Simulation summary

crystal  symmetry  system  theory  remark  thermopower S with 1e+18 carriers/cm³ at 900 K [μV/K]  thermopower S with 1e+19 carriers/cm³ at 900 K [μV/K]  thermopower S with 1e+20 carriers/cm³ at 900 K [μV/K]  thermopower S with 1e+21 carriers/cm³ at 900 K [μV/K]
zinc thioaluminate  Fd$\bar{3}$m  p-type transport  r2SCAN + SOC  -  788  590  391  194
H-lanthanum borate  P2$_1$/m  p-type transport  HSE06 + SOC  -  715  516  320  142
zinc selenate  Cmcm  p-type transport  r2SCAN + SOC  -  795  596  399  208
Cs$_2$P$_3$  Fmmm  p-type transport  r2SCAN + SOC  The undoped crystal's own electrons and holes change the coefficient by 10 μV/K or more up to 10¹⁸ per cm³ at 900 K, and the second set's often at heavier doping and lower temperature too. Those values hang on the gap, and on giving electrons and holes the same relaxation time. r2SCAN usually makes a gap too narrow. HSE06 gives these bands a gap of 1.37 eV  559  470  280  121
Ga$_2$SeS$_2$  Imm2  p-type transport  HSE06 + SOC  -  698  500  304  122
germanium triphosphide  R$\bar{3}$m  n-type conduction  HSE06 + SOC  -  8  8  8  10
Te$_2$Se  R3m  n-type conduction  r2SCAN + SOC  The undoped crystal's own electrons and holes change the coefficient by 10 μV/K or more up to 10¹⁹ per cm³ at 600 K and up to 10²⁰ at 900 K, and the second set's often at heavier doping and lower temperature too. Those values hang on the gap, and on giving electrons and holes the same relaxation time. r2SCAN usually makes a gap too narrow. HSE06 gives these bands a gap of 0.41 eV  -31  -114  -212  -83
SnAg$_2$Te$_3$  Cmc2$_1$  p-type transport  HSE06 + SOC  -  -51  296  220  81
V$_3$RhO$_9$  C2/c  p-type transport  HSE06 + SOC  -  770  571  372  168
Ir$_4$YB$_4$  P4$_2$/n  n-type conduction  r2SCAN + SOC  The undoped crystal's own electrons and holes change the coefficient by 10 μV/K or more up to 10²¹ per cm³ at 300 K, up to 10²¹ at 600 K and up to 10²¹ at 900 K, and the second set's often at heavier doping and lower temperature too. Those values, of which some even have their sign reversed, hang on the overlap, and on giving electrons and holes the same relaxation time. r2SCAN can close a real gap. HSE06 gives these bands no gap  13  13  13  12
CuP$_3$O$_8$  C2/m  p-type transport  HSE06 + SOC  The holes are so heavy that they may hop rather than move in bands, which the calculation assumes  823  624  426  222
Cd$_2$HgSeS$_2$  Cmc2$_1$  p-type transport  HSE06 + SOC  -  698  500  307  139
scheelite-type silver pertechnetate  -  p-type transport  r2SCAN + SOC  -  849  660  462  263
TiAgF$_5$  Immm  p-type transport  r2SCAN + SOC  -  842  645  446  246
La$_4$N$_2$S$_3$  Pnnm  n-type conduction  r2SCAN + SOC  -  -655  -458  -263  -86
Mg3Ti2O7  Cmc21  holes  HSE06 + SOC  -  786  587  390  201